Simulation summary

Rb2GeTeSe2 (space group C2/m, #12) | r2SCAN+rVV10 | number of electrons in occupied 4p states per Rb atom: 6.0 | VBM-referenced center of mass of the occupied Rb 4p partial DOS: -10.67 eV | number of electrons in occupied 4s states per Ge atom: 1.3 | VBM-referenced center of mass of the occupied Ge 4s partial DOS: -9.22 eV | number of electrons in occupied 4p states per Ge atom: 2.3 | number of electrons in occupied 5s states per Te atom: 1.8
RaV2O6 (space group C222) | r2SCAN meta-GGA | number of electrons in occupied 3d states per V atom: 2.9 | VBM-referenced center of mass of the occupied V 3d partial DOS: -2.95 eV | number of electrons in occupied 2p states per O atom: 4.8 | VBM-referenced center of mass of the occupied O 2p partial DOS: -1.93 eV
Mn4WTa (space group F-43m, #216) | r2SCAN meta-GGA | number of electrons in occupied 5d states per Ta atom: 4.1 | occupied Ta 5d band centre relative to E_F: -2.52 eV | number of electrons in occupied 5d states per W atom: 5.1 | occupied W 5d band centre relative to E_F: -2.52 eV | number of electrons in occupied 3d states per Mn atom: 5.8 | occupied Mn 3d band centre relative to E_F: -2.32 eV
Sr2NH (space group R-3m, #166) | r2SCAN meta-GGA | number of electrons in occupied 2p states per N atom: 4.8 | VBM-referenced center of mass of the occupied N 2p partial DOS: -0.31 eV | number of electrons in occupied 1s states per H atom: 1.6 | VBM-referenced center of mass of the occupied H 1s partial DOS: -3.04 eV
Ti3TaFe8 (space group R3m) | r2SCAN meta-GGA | number of electrons in occupied 3d states per Ti atom: 2.9 | occupied Ti 3d band centre relative to E_F: -2.12 eV | number of electrons in occupied 5d states per Ta atom: 4.1 | occupied Ta 5d band centre relative to E_F: -2.72 eV | number of electrons in occupied 3d states per Fe atom: 6.8 | occupied Fe 3d band centre relative to E_F: -2.73 eV
ZnCu2Pd5Y2 (space group P4/mbm, #127) | r2SCAN meta-GGA | number of electrons in occupied 3d states per Zn atom: 10 | occupied Zn 3d band centre relative to E_F: -7.13 eV
Pt4Rh (space group I4/m, #87) | r2SCAN meta-GGA | number of electrons in occupied 4d states per Rh atom: 8.2 | occupied Rh 4d band centre relative to E_F: -2.74 eV | number of electrons in occupied 5d states per Pt atom: 8.9 | occupied Pt 5d band centre relative to E_F: -3.51 eV
AuCu3La4 (space group Pmm2, #25) | r2SCAN meta-GGA | number of electrons in occupied 5d states per La atom: 2.3 | occupied La 5d band centre relative to E_F: -1.75 eV | number of electrons in occupied 4f states per La atom: 0.1 | occupied La 4f band centre relative to E_F: -1.63 eV | number of electrons in occupied 3d states per Cu atom: 9.7 | occupied Cu 3d band centre relative to E_F: -3.18 eV
HfAg2CsF8 (space group C2/m, #12) | r2SCAN meta-GGA | number of electrons in occupied 2p states per F atom: 5.6 | VBM-referenced center of mass of the occupied F 2p partial DOS: -3.79 eV
IrLa8As3Te4 (space group R-3m, #166) | r2SCAN+rVV10 | number of electrons in occupied 5d states per La atom: 2.0 | number of electrons in occupied 4f states per La atom: 0.2 | occupied La 4f band centre relative to E_F: -2.17 eV | number of electrons in occupied 5d states per Ir atom: 8.0 | occupied Ir 5d band centre relative to E_F: -2.58 eV | number of electrons in occupied 4s states per As atom: 1.5
Al3K2CsF12 (space group R-3m, #166) | r2SCAN meta-GGA | number of electrons in occupied 5p states per Cs atom: 5.9 | VBM-referenced center of mass of the occupied Cs 5p partial DOS: -3.75 eV | number of electrons in occupied 3p states per K atom: 6.0 | VBM-referenced center of mass of the occupied K 3p partial DOS: -10.17 eV | number of electrons in occupied 3p states per Al atom: 0.5 | VBM-referenced center of mass of the occupied Al 3p partial DOS: -3.63 eV
InYLa2O6 (space group P21/c, #14) | r2SCAN meta-GGA | number of electrons in occupied 5d states per La atom: 1.2 | VBM-referenced center of mass of the occupied La 5d partial DOS: -1.94 eV | number of electrons in occupied 4f states per La atom: 0.2 | VBM-referenced center of mass of the occupied La 4f partial DOS: -1.16 eV | number of electrons in occupied 4d states per Y atom: 1.2 | VBM-referenced center of mass of the occupied Y 4d partial DOS: -1.96 eV
CaAc2Si2 (space group P4/mbm) | r2SCAN meta-GGA | number of electrons in occupied 6d states per Ac atom: 2.3 | occupied Ac 6d band centre relative to E_F: -1.88 eV | number of electrons in occupied 5f states per Ac atom: 0.3 | occupied Ac 5f band centre relative to E_F: -2.23 eV | number of electrons in occupied 3p states per Si atom: 3.1 | occupied Si 3p band centre relative to E_F: -2.01 eV
Ce3O3S2 (space group Pnma, #62) | r2SCAN meta-GGA | number of electrons in occupied 5d states per Ce atom: 1.4 | occupied Ce 5d band centre relative to E_F: -4.29 eV | number of electrons in occupied 4f states per Ce atom: 1.1 | occupied Ce 4f band centre relative to E_F: -1.09 eV | number of electrons in occupied 2p states per O atom: 4.7 | occupied O 2p band centre relative to E_F: -4.23 eV
NiSiSb (space group P21/c) | r2SCAN meta-GGA | number of electrons in occupied 3d states per Ni atom: 8.8 | occupied Ni 3d band centre relative to E_F: -2.87 eV | number of electrons in occupied 3p states per Si atom: 2.7 | occupied Si 3p band centre relative to E_F: -3.83 eV | number of electrons in occupied 5s states per Sb atom: 1.7 | occupied Sb 5s band centre relative to E_F: -9.56 eV
Ti8Mo2Os (space group C2/m) | r2SCAN meta-GGA | number of electrons in occupied 3d states per Ti atom: 2.9 | occupied Ti 3d band centre relative to E_F: -1.46 eV | number of electrons in occupied 4d states per Mo atom: 5.5 | occupied Mo 4d band centre relative to E_F: -1.86 eV | number of electrons in occupied 5d states per Os atom: 7.1 | occupied Os 5d band centre relative to E_F: -2.77 eV
PtBa3 (space group Cmcm, #63) | r2SCAN+rVV10 | number of electrons in occupied 5p states per Ba atom: 6.0 | occupied Ba 5p band centre relative to E_F: -14.36 eV | number of electrons in occupied 5d states per Pt atom: 9.5 | occupied Pt 5d band centre relative to E_F: -2.91 eV
VNbSi2As2 (space group P4mm, #99) | r2SCAN meta-GGA | number of electrons in occupied 4d states per Nb atom: 4.5 | occupied Nb 4d band centre relative to E_F: -3.06 eV | number of electrons in occupied 3d states per V atom: 4.1 | occupied V 3d band centre relative to E_F: -2.24 eV | number of electrons in occupied 3p states per Si atom: 2.8 | number of electrons in occupied 4s states per As atom: 1.6
Ni4Ag3YO12 (space group Im-3, #204) | r2SCAN+U | number of electrons in occupied 4d states per Ag atom: 9.1 | occupied Ag 4d band centre relative to E_F: -4.25 eV | number of electrons in occupied 4d states per Y atom: 1.1 | occupied Y 4d band centre relative to E_F: -3.38 eV | number of electrons in occupied 3d states per Ni atom: 8.0 | occupied Ni 3d band centre relative to E_F: -3.72 eV
SnLa12Si6 (space group Im-3, #204) | r2SCAN meta-GGA | number of electrons in occupied 5d states per La atom: 2.2 | occupied La 5d band centre relative to E_F: -1.59 eV | number of electrons in occupied 4f states per La atom: 0.1 | occupied La 4f band centre relative to E_F: -1.47 eV | number of electrons in occupied 5s states per Sn atom: 1.4 | occupied Sn 5s band centre relative to E_F: -7.15 eV
InVTi6 (space group R-3m, #166) | r2SCAN meta-GGA | number of electrons in occupied 3d states per Ti atom: 2.9 | occupied Ti 3d band centre relative to E_F: -1.35 eV | number of electrons in occupied 3d states per V atom: 3.8 | occupied V 3d band centre relative to E_F: -1.50 eV | number of electrons in occupied 5s states per In atom: 1.2 | occupied In 5s band centre relative to E_F: -6.40 eV
Au2RhHf (space group Cmcm, #63) | r2SCAN meta-GGA | number of electrons in occupied 5d states per Hf atom: 3.0 | occupied Hf 5d band centre relative to E_F: -3.55 eV | number of electrons in occupied 4d states per Rh atom: 8.4 | occupied Rh 4d band centre relative to E_F: -2.57 eV | number of electrons in occupied 5d states per Au atom: 9.6 | occupied Au 5d band centre relative to E_F: -5.49 eV
BaNi6Ga12 (space group R-3m) | r2SCAN meta-GGA | number of electrons in occupied 5p states per Ba atom: 5.9 | occupied Ba 5p band centre relative to E_F: -14.02 eV | number of electrons in occupied 3d states per Ni atom: 8.9 | occupied Ni 3d band centre relative to E_F: -2.46 eV | number of electrons in occupied 4s states per Ga atom: 1.1 | occupied Ga 4s band centre relative to E_F: -6.81 eV
SnLa5Ge2 (space group I4/mcm, #140) | r2SCAN meta-GGA | number of electrons in occupied 5p states per Sn atom: 3.1 | occupied Sn 5p band centre relative to E_F: -1.59 eV | number of electrons in occupied 4s states per Ge atom: 1.4 | occupied Ge 4s band centre relative to E_F: -7.87 eV | number of electrons in occupied 4p states per Ge atom: 2.9 | occupied Ge 4p band centre relative to E_F: -1.73 eV